{"compound": "MgTe", "space_group": "P42/mnm", "system": "+0.5% uniaxial strain along [100]", "method": "r2SCAN+SOC", "energy relative to the unstrained cell [meV/atom]": -0.034, "uniaxial stress, positive in tension [GPa]": 0.002}
{"compound": "ordered In0.25Al0.75S", "space_group": "No. 186", "system": "(0001) plane strained biaxially by +3%, remaining dimensions unchanged", "method": "HSE06+D3", "remark": "doubtful: two programs disagree under rev-vdW-DF2", "energy relative to the unstrained cell [meV/atom]": 16.21}
{"compound": "AgCu5Ni2", "space_group": "No. 12", "system": "+1% uniaxial strain parallel to [001]", "method": "PET-OMat-S (machine-learned potential)", "energy relative to the unstrained cell [meV/atom]": 0.536, "uniaxial stress, positive in tension [GPa]": 1.432}
{"compound": "AsBr2Pb4Sb", "space_group": "No. 119", "system": "(001) biaxial strain, ε = +4.5%", "method": "PET-OMAD-S (machine-learned potential)", "energy relative to the unstrained cell [meV/atom]": 32.95, "mean in-plane stress, positive in tension [GPa]": 3.394}
{"compound": "γ-zirconium monohydride", "system": "(001) plane strained biaxially by +1.6%, remaining dimensions unchanged", "method": "LDA", "energy relative to the unstrained cell [meV/atom]": 4.785, "mean in-plane stress, positive in tension [GPa]": 3.877}
{"compound": "Tl2Te", "space_group": "P-3m1", "system": "+3% biaxial strain in the (0001) plane", "method": "MACE-MPA-0 (machine-learned potential)", "energy relative to the unstrained cell [meV/atom]": 3.807, "mean in-plane stress, positive in tension [GPa]": 0.532}
{"compound": "Al2As2GaP", "space_group": "No. 44", "system": "(100) biaxial strain, ε = -2%", "method": "PET-OMat-S+D3(BJ) (machine-learned potential)", "energy relative to the unstrained cell [meV/atom]": 8.408, "mean in-plane stress, positive in tension [GPa]": -3.124}
{"compound": "PdCo3SiGe3", "space_group": "Cm", "system": "-2.4% biaxial strain in the (100) plane, other dimensions held", "method": "r2SCAN", "remark": "doubtful", "energy relative to the unstrained cell [meV/atom]": 18.70}
{"compound": "MgHgPb2As4", "space_group": "I-4", "system": "+0.5% biaxial strain in the (001) plane", "method": "r2SCAN", "energy relative to the unstrained cell [meV/atom]": 0.233, "mean in-plane stress, positive in tension [GPa]": 0.265}
{"compound": "Nb5V2", "space_group": "No. 139", "system": "(001) biaxial strain, ε = -1.2%", "method": "SevenNet-l3i5 (machine-learned potential)", "energy relative to the unstrained cell [meV/atom]": 2.197, "mean in-plane stress, positive in tension [GPa]": -1.734}
{"compound": "AlIr3", "space_group": "No. 140", "system": "(001) biaxial strain, ε = -1%", "method": "PET-MAD-S 1.6 (machine-learned potential)", "energy relative to the unstrained cell [meV/atom]": 4.601, "mean in-plane stress, positive in tension [GPa]": -5.450}
{"compound": "ordered Y3Sc0.5In0.5N4", "space_group": "No. 12", "system": "(001) biaxial strain, ε = +2%", "method": "r2SCAN", "energy relative to the unstrained cell [meV/atom]": 12.41, "mean in-plane stress, positive in tension [GPa]": 7.075}